Calculated properties

HSE06 gives the (0001) surface of hexagonal-diamond Ge (P63/mmc) (6.7 Å film, hydrogen-capped) an electron affinity (EA) of 3.84 eV.
r2SCAN gives the (11-20) surface plane of CdZnSeTe (R3m) (6.5 Å slab) an electron affinity (EA) of 3.73 eV.
Measurements on TiO2 (anatase, I41/amd) find an electron affinity of 4.1 eV (conduction band minimum relative to vacuum). PBE+U predicts that the (110) surface plane of anatase TiO2 (4.0 Å slab) has an electron affinity (EA) of 3.40 eV.
PBEsol gives a thin (010)-oriented layer of GaAl2P3 (thickness ≈ 12 Å, indexed as {110} in the underlying cubic cell, Sb substituted for the outermost P) an electron affinity (EA) of 4.17 eV.
In the lab, SnS2 (P-3m1) shows an electron affinity of 4.2 eV. HSE06 gives a two-dimensional crystal of 4H-SnS2 (P6_3mc) (2L) an electron affinity (EA) of 5.00 eV.
LDA predicts that the (010) surface of SiGe (Amm2) (13.9 Å film, hydrogen-capped) has an electron affinity (EA) of 3.77 eV.
PBE predicts that the (010) surface plane of HfTiO4 (P2_1/m) (5.5 Å slab) has an electron affinity (EA) of 3.76 eV.
HSE06@PBE gives the (001) surface plane of GeSi3 (P2/m) (H-capped slab of thickness 20.3 Å) an electron affinity (EA) of 3.50 eV.